{"compound": "monoclinic Cs3PuO4(OH)2·H2O", "space_group": "P21/c, no. 14", "method": "r2SCAN+U", "Pu-site μ_spin magnitude (incl. SOC) [μ_B]": 0.94, "net μ_spin (SOC) [μB per formula unit]": 0.96}
{"compound": "trigonal NpLiKCl6", "space_group": "P-31c, no. 163", "method": "r2SCAN+rVV10", "Np-site μ_spin magnitude (incl. SOC) [μ_B]": 2.72, "net μ_spin (SOC) [μB per formula unit]": 2.87}
{"compound": "cubic PtPdTi6", "space_group": "Pm-3, no. 200", "method": "r²SCAN", "Ti-site μ_spin magnitude (incl. SOC) [μ_B]": 0.40, "net μ_spin (SOC) [μB per formula unit]": 1.04}
{"compound": "cubic Bi3YLa3", "space_group": "P213, no. 198", "method": "r2SCAN+rVV10", "La-site μ_spin magnitude (incl. SOC) [μ_B]": 0.30, "Y-site μ_spin magnitude (incl. SOC) [μ_B]": 0.33, "net μ_spin (SOC) [μB per formula unit]": 2.71}
{"compound": "tetragonal PtPd2Fe", "space_group": "P4/mmm, no. 123", "method": "r²SCAN", "Fe-site μ_spin magnitude (incl. SOC) [μ_B]": 3.34, "Pd-site μ_spin magnitude (incl. SOC) [μ_B]": 0.33, "net μ_spin (SOC) [μB per formula unit]": 3.97}
{"compound": "monoclinic ReBa2F8", "space_group": "C2/m, no. 12", "method": "r²SCAN", "Re-site μ_spin magnitude (incl. SOC) [μ_B]": 1.42}
{"compound": "cubic MoNi3Te4", "space_group": "P-43m, no. 215", "method": "r²SCAN", "Ni-site μ_spin magnitude (incl. SOC) [μ_B]": 0.38, "net μ_spin (SOC) [μB per formula unit]": 1.67}
{"compound": "NiIrPt2", "space_group": "R3m", "method": "r²SCAN", "Ni-site μ_spin magnitude (incl. SOC) [μ_B]": 0.84, "Pt-site μ_spin magnitude (incl. SOC) [μ_B]": 0.16}
{"compound": "AgPtCl2F4", "space_group": "C2/m", "method": "r²SCAN", "Ag-site μ_spin magnitude (incl. SOC) [μ_B]": 0.32, "net μ_spin (SOC) [μB per formula unit]": 0.87}
{"compound": "monoclinic PuMgF5", "space_group": "C2/c, no. 15", "method": "r²SCAN", "Pu-site μ_spin magnitude (incl. SOC) [μ_B]": 4.19}
{"compound": "monoclinic IrMnCa2O6", "space_group": "P21/c, no. 14", "method": "r2SCAN+U", "Mn-site μ_spin magnitude (incl. SOC) [μ_B]": 3.34, "Ir-site μ_spin magnitude (incl. SOC) [μ_B]": 0.68, "O-site μ_spin magnitude (incl. SOC) [μ_B]": 0.11, "net μ_spin (SOC) [μB per formula unit]": 2.16}
{"compound": "orthorhombic AuVNb", "space_group": "Fmm2, no. 42", "method": "r²SCAN", "V-site μ_spin magnitude (incl. SOC) [μ_B]": 1.27}
{"compound": "Li3Rh2PuS6", "space_group": "C2/m", "method": "r²SCAN", "Pu-site μ_spin magnitude (incl. SOC) [μ_B]": 4.33}
{"compound": "triclinic ThCu2AgCl8", "space_group": "P-1, no. 2", "method": "r2SCAN+rVV10", "Cu-site μ_spin magnitude (incl. SOC) [μ_B]": 0.33}
{"compound": "hexagonal CoY6Sb2", "space_group": "P-62m, no. 189", "method": "r2SCAN+rVV10", "Co-site μ_spin magnitude (incl. SOC) [μ_B]": 1.26, "net μ_spin (SOC) [μB per formula unit]": 3.45}
{"compound": "monoclinic GaIr2Ni8", "space_group": "C2/m, no. 12", "method": "r²SCAN", "Ir-site μ_spin magnitude (incl. SOC) [μ_B]": 0.44, "net μ_spin (SOC) [μB per formula unit]": 5.11}
{"compound": "orthorhombic PuBr3Cl", "space_group": "Imma, no. 74", "method": "r2SCAN+rVV10", "Pu-site μ_spin magnitude (incl. SOC) [μ_B]": 3.85}
{"compound": "trigonal FrUP2O8", "space_group": "P-3m1, no. 164", "method": "r2SCAN+U", "U-site μ_spin magnitude (incl. SOC) [μ_B]": 0.82, "net μ_spin (SOC) [μB per formula unit]": 0.93}
{"compound": "triclinic Np3CoTl2O12", "space_group": "P-1, no. 2", "method": "r2SCAN+U", "Co-site μ_spin magnitude (incl. SOC) [μ_B]": 2.88, "net μ_spin (SOC) [μB per formula unit]": 5.87}
{"compound": "tetragonal PbPt2Ce2", "space_group": "P4/mbm, no. 127", "method": "r²SCAN", "Ce-site μ_spin magnitude (incl. SOC) [μ_B]": 0.75}
{"compound": "tetragonal Ni14CrW", "space_group": "P4/mmm, no. 123", "method": "r²SCAN", "Cr-site μ_spin magnitude (incl. SOC) [μ_B]": 2.64, "net μ_spin (SOC) [μB per formula unit]": 2.79}
{"compound": "trigonal PtSrAsO6", "space_group": "P312, no. 149", "method": "r²SCAN", "Pt-site μ_spin magnitude (incl. SOC) [μ_B]": 0.26, "net μ_spin (SOC) [μB per formula unit]": 0.88}
{"compound": "YSc2Hf", "space_group": "C2/m", "method": "r²SCAN", "Y-site μ_spin magnitude (incl. SOC) [μ_B]": 0.17}
{"compound": "hexagonal Ir2LiK3O9", "space_group": "P63/mmc, no. 194", "method": "r²SCAN", "Ir-site μ_spin magnitude (incl. SOC) [μ_B]": 0.51}
{"compound": "orthorhombic IrMn5", "space_group": "Amm2, no. 38", "method": "r²SCAN", "Mn-site μ_spin magnitude (incl. SOC) [μ_B]": 3.67, "Ir-site μ_spin magnitude (incl. SOC) [μ_B]": 0.14}
{"compound": "triclinic MnCu2TlCl8", "space_group": "P-1, no. 2", "method": "r2SCAN+U+rVV10", "Cu-site μ_spin magnitude (incl. SOC) [μ_B]": 0.58, "Mn-site μ_spin magnitude (incl. SOC) [μ_B]": 3.77}
{"compound": "trigonal NiTlNaCl6", "space_group": "P-31c, no. 163", "method": "r2SCAN+U+rVV10", "Ni-site μ_spin magnitude (incl. SOC) [μ_B]": 1.68, "net μ_spin (SOC) [μB per formula unit]": 2.00}
{"compound": "VTe4At", "space_group": "P-1", "method": "r2SCAN+rVV10", "V-site μ_spin magnitude (incl. SOC) [μ_B]": 1.38}
{"compound": "RbNpVBr6", "space_group": "P-31c", "method": "r2SCAN+U+rVV10", "Np-site μ_spin magnitude (incl. SOC) [μ_B]": 3.63, "V-site μ_spin magnitude (incl. SOC) [μ_B]": 2.59}
{"compound": "tetragonal CuCo4Hf5", "space_group": "P4/mmm, no. 123", "method": "r²SCAN", "Hf-site μ_spin magnitude (incl. SOC) [μ_B]": 0.19, "Co-site μ_spin magnitude (incl. SOC) [μ_B]": 1.46, "net μ_spin (SOC) [μB per formula unit]": 3.53}
{"compound": "orthorhombic PaMnLiSe4", "space_group": "Imma, no. 74", "method": "r2SCAN+rVV10", "Mn-site μ_spin magnitude (incl. SOC) [μ_B]": 4.33}
{"compound": "monoclinic RaCrP2O8", "space_group": "C2/m, no. 12", "method": "r2SCAN+U", "Cr-site μ_spin magnitude (incl. SOC) [μ_B]": 1.78, "net μ_spin (SOC) [μB per formula unit]": 2.00}